1. gas-phase ligand-exchange reaction AlH(C2H5)(CH3) + Zn(C2H5)2 → AlH(C2H5)2 + Zn(C2H5)(CH3): collision-limit rate theory on CCSD(T)//ωB97X-D3(BJ) (remark: not checked against measurements; no saddle was found, and the real rate may be far lower) upper limit to log₁₀ k at 100 °C (high-pressure limit, k in cm³ molecule⁻¹ s⁻¹) -10.0, upper limit to log₁₀ k at 200 °C (high-pressure limit, k in cm³ molecule⁻¹ s⁻¹) -9.9, upper limit to log₁₀ k at 300 °C (high-pressure limit, k in cm³ molecule⁻¹ s⁻¹) -9.9, upper limit to log₁₀ k at 400 °C (high-pressure limit, k in cm³ molecule⁻¹ s⁻¹) -9.8
2. the gas-phase ligand exchange TaH2(CH3O)3 + BH3 → TaH3(CH3O)2 + BH2OCH3: collision-limit rate theory on PW6B95-D3(BJ)//ωB97X-D3(BJ) (remark: not checked against measurements; no saddle was found, and the real rate may be far lower; the pair may be trapped as a complex) upper limit to log₁₀ k at 100 °C (high-pressure limit, k in cm³ molecule⁻¹ s⁻¹) -9.2, upper limit to log₁₀ k at 200 °C (high-pressure limit, k in cm³ molecule⁻¹ s⁻¹) -9.2, upper limit to log₁₀ k at 300 °C (high-pressure limit, k in cm³ molecule⁻¹ s⁻¹) -9.1, upper limit to log₁₀ k at 400 °C (high-pressure limit, k in cm³ molecule⁻¹ s⁻¹) -9.1